First-principles data

## Cu₇Ag(100) [No. 139], t_film = 9.1 Å
r2SCAN meta-GGA results
surface energy: 1.55 J/m2

## ZnSeF(100) [No. 5], t_film = 17.0 Å
HSEsol results
remark: doubtful: it includes the strain energy of another functional's geometry
surface energy: 0.34 J/m2

## Pt₄Sr₃Ge₂(001) [No. 12], t_film = 8.5 Å
HSE06 hybrid DFT results
remark: doubtful: it includes the strain energy of another functional's geometry
surface energy: 0.81 J/m2

## CdHfF6 [Fm-3m], (001) surface, 12.6 Å film
PET-OMAD-S+D3(BJ) (machine-learned potential) results
surface energy: 0.34 J/m2

## Cu₈AgPt₃(001) [No. 12], t_film = 6.4 Å
PET-OMat-S (machine-learned potential) results
remark: doubtful: the cells may differ in a second way, such as a distortion that only some of them made, so their differences needn't come from the stated change
surface energy: 1.51 J/m2

## Sc2Rh4ZnSn [R-3m], (10-10) surface, 6.4 Å film
r2SCAN meta-GGA results
surface energy: 1.95 J/m2

## MoGe2 [P6222], (11-20) surface, 8.8 Å film
TPSS results
remark: doubtful: it includes the strain energy of another functional's geometry
surface energy: 1.51 J/m2

## Al₂CeGe₂(10-11) [No. 164], t_film = 9.7 Å
MACE-MPA-0 (machine-learned potential) results
surface energy: 0.72 J/m2

## Cd5Se3Te2 [R3m], (010) surface, 6.6 Å film
SOGGA results
remark: doubtful: it includes the strain energy of another functional's geometry
surface energy: 0.31 J/m2

## Pb₂SrF₆(100) [No. 71], t_film = 8.3 Å
PET-MAD-S 1.6 (machine-learned potential) results
surface energy: 0.41 J/m2

## Ni₂Pt(100) [No. 12], t_film = 3.9 Å
N12 results
remark: doubtful: it includes the strain energy of another functional's geometry
surface energy: 2.31 J/m2

## Au6Ag2In [C2/m], (010) surface, 6.3 Å film
PET-OMAD-S (machine-learned potential) results
surface energy: 1.09 J/m2

## Ba2AuN [R3m], (11-20) surface, 6.0 Å film
PBEsol+D3(BJ) results
remark: doubtful: it includes the strain energy of another functional's geometry
surface energy: 0.91 J/m2

## Ru₂V₅(100) [No. 12], t_film = 13.9 Å
DFT (PBEsol) results
surface energy: 3.43 J/m2

## Ge₁₁C(100) [No. 5], t_film = 12.2 Å
WC results
remark: doubtful: it includes the strain energy of another functional's geometry
surface energy: 0.67 J/m2

## Ti4MnRh3 [P4/mmm], (110) surface, 8.4 Å film
r2SCAN+rVV10 results
surface energy: 2.50 J/m2

## Cu₈As(100) [No. 139], t_film = 7.7 Å
r2SCAN meta-GGA results
surface energy: 1.46 J/m2

## TaHfC₂(100) [No. 129], t_film = 6.4 Å
HSE06 hybrid DFT results
remark: doubtful: it includes the strain energy of another functional's geometry
surface energy: 3.75 J/m2

## Cu2HgSiSe2Te2 [Fmm2], (110) surface, 11.8 Å film
DFT (PBEsol) results
surface energy: 0.48 J/m2

## Co₂CdF₆(10-10) [No. 162], t_film = 4.5 Å
HSEsol results
remark: doubtful: it includes the strain energy of another functional's geometry
surface energy: 0.82 J/m2

## W₂VGeSi₅(110) [No. 107], t_film = 9.0 Å
DFT-LDA results
remark: doubtful: it includes the strain energy of another functional's geometry
surface energy: 2.57 J/m2

## Ir(0001) [No. 194], t_film = 11.1 Å
HSE06 hybrid DFT results
remark: doubtful: it includes the strain energy of another functional's geometry
surface energy: 2.84 J/m2

## Y6Bi3TeSe2 [C2/m], (010) surface, 6.4 Å film
HSE06 hybrid DFT results
remark: doubtful: it includes the strain energy of another functional's geometry
surface energy: 0.97 J/m2

## Ba₂CN₂Br₂(010) [No. 12], t_film = 6.9 Å
HSEsol results
remark: doubtful: it includes the strain energy of another functional's geometry
surface energy: 0.35 J/m2